Calculated properties

amorphous InGaZnO_x (In/Ga/Zn molar ratio 1/3/6), Zn atom (bonded to 4 O; to 5 O without the defect; 2.59 Å from the defect) at an O vacancy holding one H (charge -1; as H on metal; the missing O was bonded to 1 Ga and 3 Zn; nearest metals Ga at 1.8 Å, Zn at 2.0 Å, Zn at 2.0 Å, Zn at 2.6 Å and In at 3.3 Å)
functional: r2SCAN
remark: not checked against measurements; a learned potential made the glass; it may ionize in a larger cell; metals trap two of the electrons, and in HSE06 such forms are almost never as stable as charge +1; without the cell's charged background, about 0.2 eV higher per unit of positive charge; with the core hole its sign may differ
initial-state chemical shift of the Zn 1s binding energy from its mean in the defect-free film: 0.02 eV
initial-state contribution to the Zn 1s binding energy shift, referenced to the same atom with no defect present: 0.13 eV